Simulation summary

[SevenNet-0 (machine-learned potential)] silver cadmium gallium selenide AgCd2GaSe4 in Cm, (010) surface, 6.3 Å thin film: surface energy = 0.20 J/m²
[HSE06] KAuS3 in C2/c, (001) surface, 10.3 Å film: computed smallest direct gap = 3.186 eV
[LDA] ZnPS3 in R-3, 2D slab, layer count 1: ionization potential = 6.14 eV
[PBEsol] calcium tantalum nitride CaTaN2 in R-3m, (11-20) surface, 9.4 Å thin film: work function = 2.45 eV
[OFR2] zirconium tungsten molybdenum sulfide ZrWMo2S8 in P-6m2, chromium incorporated on the molybdenum sublattice, 1/6 substitution: density of states within about 0.4 eV of the Fermi level = 0.151 states/eV per atom
[r²SCAN] RbICl in P-1, (100) surface, 13.7 Å thin film: surface energy = 0.18 J/m²
[LDA] Nb4TaAlMo2 intermetallic in P4/mmm (remark: doubtful: it includes the strain energy of another functional's geometry): energy of mixing from Nb2AlMo and Nb2TaMo in the Fm-3m structure = -24.33 meV/atom
[r2SCAN+SOC] Ga2Al intermetallic in P4/mmm, neutral vacant gallium site, supercell of 54 atoms: density of states within about 0.4 eV of the Fermi level = 0.371 states/eV per atom
[r2SCAN+D3(BJ)-ATM+SOC] ScHfMo4 intermetallic in F-43m, neutral vacant scandium site, supercell of 24 atoms: density of states within about 0.4 eV of the Fermi level = 0.916 states/eV per atom
[HISS+SOC] Ca2AuO2Br in R-3m, (11-20) surface, 5.7 Å film: computed band gap = 3.60 eV
[PBEsol] thallium copper fluoride TlCuF3 in I4/mcm: lowest optical phonon at the zone centre (negative if imaginary) = 52.27 cm⁻¹
[r2SCAN+SOC] Y8PTe4Se3 in R-3m, neutral tellurium antisite on the yttrium site (next to 3 Se and 3 Te), relative to the pure elements, supercell of 32 atoms (remark: doubtful: it includes the strain energy of another functional's geometry): formation energy = 2.38 eV